We ran r²SCAN with HSE06 band edges on a zinc-on-barium antisite (Zn<sub>Ba</sub>) in Ba<sub>3</sub>ZnNb<sub>2</sub>O<sub>9</sub> (P-3m1) (site 2d at 1/3 2/3 0.34) (remark: further charges may be stable) and found that its unpaired electrons (charge +3) is 1, its unpaired electrons (charge +2) is 0.00 and its unpaired electrons (charge 0) is 0.00.
We ran r²SCAN with HSE06 band edges on substitutional carbon on the oxygen site (C<sub>O</sub>) in scheelite-type SrMoO<sub>4</sub> (I4<sub>1</sub>/a) (remark: further charges may be stable) and found that its unpaired electrons (charge +4) is 0.00, its unpaired electrons (charge +3) is 1, its unpaired electrons (charge +2) is 0.00, its unpaired electrons (charge +1) is 1, its unpaired electrons (charge 0) is 0.00 and its unpaired electrons (charge -1) is 1.
We ran r²SCAN+rVV10 with HSE06 band edges on Co on Ba's site in Ba2OSe (Pmn21) (site 2a at 0 0.07 0) (remark: further charges may be stable) and found that its unpaired electrons (charge +2) is 1, its unpaired electrons (charge +1) is 4, its unpaired electrons (charge 0) is 3 and its unpaired electrons (charge -1) is 2.
We ran r²SCAN+rVV10 with HSE06 band edges on a cesium-on-sodium antisite (Cs<sub>Na</sub>) in Cs<sub>2</sub>NaErCl<sub>6</sub> (Fm-3m) (remark: further charges may be stable) and found that its unpaired electrons (charge +1) is 1 and its unpaired electrons (charge 0) is 0.00.
We ran r²SCAN+rVV10 with HSE06 band edges on substitutional selenium on the iodine site (Se<sub>I</sub>) in Ba<sub>3</sub>S<sub>4</sub>I<sub>2</sub> (C2/c) and found that its unpaired electrons (charge +1) is 0.00, its unpaired electrons (charge 0) is 1 and its unpaired electrons (charge -1) is 0.00.
When substitutional silicon on the boron site (Si<sub>B</sub>) in Mg<sub>2</sub>(BO<sub>3</sub>)F (Pnma) is calculated with r²SCAN with HSE06 band edges, the unpaired electrons (charge +1) is 0.00, the unpaired electrons (charge 0) is 1 and the unpaired electrons (charge -1) is 0.00.
When substitutional aluminum on the zirconium site (Al<sub>Zr</sub>) in orthorhombic Zr<sub>2</sub>WO<sub>4</sub>(PO<sub>4</sub>)<sub>2</sub> is calculated with r²SCAN with HSE06 band edges (remark: further charges may be stable), the unpaired electrons (charge 0) is 1 and the unpaired electrons (charge -1) is 0.00.
We ran r²SCAN+rVV10 with HSE06 band edges on substitutional nitrogen on the selenium site (N<sub>Se</sub>) in orthorhombic GeSe and found that its unpaired electrons (charge 0) is 1 and its unpaired electrons (charge -1) is 0.00.
When Ca vacancy in LiCa7Ge3H3 (Pnma) (site 8d at 0.09 0.11 0.94) is calculated with r²SCAN with HSE06 band edges (remark: further charges may be stable), the unpaired electrons (charge -1) is 1 and the unpaired electrons (charge -2) is 0.00.
We ran r²SCAN with HSE06 band edges on substitutional magnesium on the scandium site (Mg<sub>Sc</sub>) in ScVO<sub>2</sub>(SeO<sub>3</sub>)<sub>2</sub> (P2<sub>1</sub>/c) (remark: further charges may be stable) and found that its unpaired electrons (charge 0) is 1 and its unpaired electrons (charge -1) is 0.00.
We ran r²SCAN with HSE06 band edges on substitutional antimony on the germanium site (Sb<sub>Ge</sub>) in wurtzite-stannite Cu<sub>2</sub>CdGeS<sub>4</sub> and found that its unpaired electrons (charge +1) is 0.00, its unpaired electrons (charge 0) is 1 and its unpaired electrons (charge -1) is 0.00.
When substitutional arsenic on the germanium site (As<sub>Ge</sub>) in β-GeS<sub>2</sub> (site 4e at 0.34 0.5 0.7) is calculated with r²SCAN+rVV10 with HSE06 band edges, the unpaired electrons (charge +1) is 0.00, the unpaired electrons (charge 0) is 1 and the unpaired electrons (charge -1) is 0.00.
We ran r²SCAN with HSE06 band edges on interstitial H in Sr(SCN)2 (C2/c) and found that its unpaired electrons (charge +1) is 0.00, its unpaired electrons (charge 0) is 1 and its unpaired electrons (charge -1) is 0.00.
When I vacancy in Re6Se7I4 (R3c) (site 6a at 0 0 0.14) is calculated with r²SCAN+rVV10 with HSE06 band edges (remark: further charges may be stable), the unpaired electrons (charge 0) is 1 and the unpaired electrons (charge -1) is 0.00.
When a sulfur-site vacancy (V<sub>S</sub>) in PdGeSeS<sub>2</sub> (C2/m) (site 4i at 0.13 0 0.96) is calculated with r²SCAN+rVV10 with HSE06 band edges, the unpaired electrons (charge +2) is 0.00, the unpaired electrons (charge 0) is 0.00, the unpaired electrons (charge -1) is 1 and the unpaired electrons (charge -2) is 0.00.
When an oxygen-site vacancy (V<sub>O</sub>) in NbOF<sub>3</sub> (Cmcm) is calculated with r²SCAN+rVV10 with HSE06 band edges, the unpaired electrons (charge +2) is 0.00 and the unpaired electrons (charge +1) is 1.